Computed values

PBEsol run on β-Ga₂O₃ in C2/m, No. 12, Si at the O position, threefold (two tetrahedral Ga neighbors) O site, neutral, Si relaxed off the site finished: on-site IFC of Si (softest axis) = 18.7 eV/Å², on-site force constant of Si along the intermediate principal axis = 20.4 eV/Å², Si self-force constant along the stiffest principal axis = 24.5 eV/Å²